Simulation summary

[PBEsol] ordered In₀.₅Ga₀.₅Sb₀.₂₅As₀.₇₅ (Pm, No. 6): enthalpy of formation = -0.2 eV/atom
[PBE] ordered CdSn₀.₅Ge₀.₅O₃ (R3, No. 146): computed smallest direct gap = 0.670 eV
[LDA] beta-In₂Se₃ (R3̄m, No. 166) (remark: doubtful): average DOS within approximately ±0.2 eV of the Fermi level = 0.128 states/eV per atom
[PBEsol] Co1 Li7 Mn4 O12 (C2, No. 5), -1% biaxial strain in the (001) plane (remark: not the ground state): max. atomic spin moment ms = 3.393 Bohr magnetons, strain energy per atom = 1.912 meV per atom, average of the two in-plane principal stresses (tension taken as positive) = -3.239 GPa